Calculated properties

When the reaction 4 MoOCl3(g) + 8 HCOOH(g) → Mo(s) + 3 MoCl4(g) + 8 CO2(g) + 4 H2(g) + 4 H2O(g) is calculated with optB88-vdW//rev-vdW-DF2 (remark: this method missed its lab check, putting depositions too far uphill), the electronic reaction energy is 0.35 eV, the reaction free energy with each gas at 1 bar (200 °C) is -3.92 eV, the reaction free energy with each gas at 1 bar (300 °C) is -4.64 eV and the reaction free energy with each gas at 1 bar (400 °C) is -5.38 eV. We ran r2SCAN+rVV10 on the reaction [C5H14NSi]* + HfI4 → I* + [C5H14NSi]HfI3* at a full inhibitor layer of (dimethylamino)trimethylsilane (bound by SiMe3(NMe2) → SiC5H14N* + ½ H2; 1.9 per nm²) on bare ruthenium(0001) (in-plane cell area 1.57 nm²) (remark: an unconfirmed saddle) and found that its reacting Hf-N distance at the transition state is 2.92 Å, its reacting Hf-I distance at the transition state is 2.93 Å and its reacting I-Ru distance at the transition state is 2.79 Å. We ran r2SCAN ΔSCF on HSE06 geometries on a Si atom (bonded to 4 O at 1.59 to 1.66 Å; 2.4 Å into the amorphous SiO2 from the Si/SiO2 interface at the channel's lower face) in a stack of (001) silicon with Al2O3 over an interlayer of SiO2 (remark: atoms' shifts narrowly missed their lab check; one small model of the interface; the frozen core made Si's shifts 12% too large in test molecules; includes this model's interface dipole) and found that its core-level Si 2p binding-energy shift (relative to the mean line inside the Si) is 4.17 eV. We ran RPBE on adsorbed OH on θ-phase TaN(0001) with every next-layer N site taken by NH (coverage 1.12 per nm², reacted: OH2 (with H from the surface, unbound)) (remark: not checked against measurements; an idealized termination; other products may be lower) and found that its reactive adsorption energy from the gas (negative if exothermic) is -2.33 eV. When Ca3Ni4Ga4 (I-43m, no. 217) (r2SCAN-relaxed structure) is calculated with r2SCAN+SOC, the mean Fermi velocity is 3.89 ×10⁵ m/s. When a free pair of neutral helium and fluorine atoms (energies in the center-of-mass system, collision at zero impact parameter, lowest state found) is calculated with scalar-relativistic Hartree-Fock (remark: not checked against measurements), the distance of closest approach (at 1 eV) is 1.472 Å, the distance of closest approach (at 3 eV) is 1.198 Å, the distance of closest approach (at 10 eV) is 0.878 Å, the distance of closest approach (at 30 eV) is 0.566 Å, the distance of closest approach (at 100 eV) is 0.3816 Å and the distance of closest approach (at 300 eV) is 0.2486 Å. When the gas-phase dissociative electron attachment e⁻ + InH3(SMe2) → InH3⁻ + Me2S is calculated with B2GP-PLYP-D3(BJ)//ωB97X-D3(BJ) (remark: not checked against measurements), the thermochemical threshold energy at 0 K is 0.23 eV. We ran PBE0-D3(BJ)//ωB97X-D3(BJ) on the gas-phase dissociative electron attachment e⁻ + AlEtCl → AlEt + Cl⁻ (remark: not checked against measurements) and found that its thermochemical threshold energy at 0 K is 0.27 eV. When a surface O atom (bonded to 3 Ti, and to Ga of the adsorbate; level with the adsorbate-free surface's top heavy atom) beside intact adsorbed GaMe3 on O-terminated TiN(111) (1 ML of O on the sites of the next N layer, with H on one third of the O atoms) (at a coverage of 1.08/nm²) is calculated with PBEsol ΔSCF on r2SCAN+rVV10 geometries (remark: its lab check passed, but had no case like this; an idealized termination), the core-level O 1s binding energy (from the Fermi level, calibrated to one measured line) is 530.69 eV. When the gas-phase dissociative electron attachment e⁻ + AlMe(OtBu) → Al(OtBu) + CH3⁻ is calculated with r2SCAN-D4//ωB97X-D3(BJ) (remark: not checked against measurements), the thermochemical threshold energy at 0 K is 1.61 eV. When gaseous IrCp(thf) (name: (cyclopentadienyl)(tetrahydrofuran)iridium) is calculated with ωB97M-V//ωB97X-D3(BJ) (remark: not checked against measurements; a ground state's spin is unsure), the vertical ionization energy is 5.50 eV, the adiabatic ionization energy is 5.30 eV, the adiabatic electron affinity (the anion is in loosely held pieces) is 0.21 eV and the anion vertical detachment energy (the anion is in loosely held pieces) is 1.32 eV. When a Ge dangling bond (backed by two Ge and one O) with P in place of the Ge near the interface of Al2O3 on Ge(001) (0.8 Å into the germanium from its upper (001) interface with Al2O3 (interface 1)) is calculated with HSE06 (remark: one site in one model; not checked against measurements), the passivation reaction energy (negative if exothermic) exchanging atoms with black P and Ge (Fermi level at mid-gap of Ge) is -0.40 eV.